DFT results

| Compound | Symmetry | Method | Remark | min. optical phonon freq. at Γ (imag. as negative) [cm⁻¹] |
|---|---|---|---|---|
| CrTa₂CN₂ | I4/mmm | PET-OMat-S (machine-learned potential) | - | -244.3 |
| Ag5Tl3 | C2/m | PET-OMat-S (machine-learned potential) | doubtful: it relaxed to a cell whose proportions differ from the given one's by over 8% | 29.07 |
| Hf₃PtS₈ | P-3m1 | PET-MAD-S 1.6+D3(BJ) (machine-learned potential) | - | 16.71 |
| Co4InNi | P-6m2 | HSE06 | doubtful | 66.23 |
| TiAg₂Al₅ | I4/mmm | MACE-MPA-0 (machine-learned potential) | - | 80.16 |
| Pd2SSe | P-4m2 | GAM | - | 85.43 |
| C₁₂H₆Se₆ | C2/c | r2SCAN+D3(BJ) | - | 32.98 |
| Fe₃Co₄Sn | P4/mmm | PET-OMat-S (machine-learned potential) | - | 111.7 |